Calculated properties

- HfRhPtZn (I4̄m2): PBEsol formation energy per atom -0.87 eV/atom
- Zr2Ta2FeCo (P4212): PBEsol formation energy per atom -0.17 eV/atom
- SrCaZrVO₆ (F4̄3m): TPSS (remark: doubtful: it includes the strain energy of another functional's geometry) formation energy per atom -3.01 eV/atom
- MgZr₂Pt₄Zn (R3̄m), R3̄m-type order, 50% pairs of dissimilar atoms: r2SCAN formation energy per atom -0.93 eV/atom
- TiIrGe (Pnma): TM formation energy per atom -0.80 eV/atom
- Tl₂TeO₄ (I4/mmm): PBEsol formation energy per atom -0.89 eV/atom
- TaTi₅C₂ (Pm): PBEsol formation energy per atom -0.44 eV/atom
- Ti6MoFe (I4/mmm): PBEsol formation energy per atom -0.09 eV/atom
- Ni₄Ag (I4/m): PBEsol formation energy per atom 0.18 eV/atom
- Pt5Au (Cmmm): PBEsol formation energy per atom 0.04 eV/atom
- In2SbAs (P-6m2): r2SCAN formation energy per atom -0.05 eV/atom
- BiBr₂I (C2/m): r2SCAN (remark: doubtful: it includes the strain energy of another functional's geometry) formation energy per atom -0.89 eV/atom
- CuScSnSe4 (Imma): PET-OMat-S (machine-learned potential) formation energy per atom -0.78 eV/atom
- ordered PdGe₀.₅Si₀.₅ (Pmc2₁): r2SCAN formation energy per atom -0.46 eV/atom
- Bi2SO5 (P1): HSE06 formation energy per atom -1.24 eV/atom
- Mg₂Ta₂Sc (I4/mmm): HSE06 (remark: doubtful: it includes the strain energy of another functional's geometry) formation energy per atom 0.20 eV/atom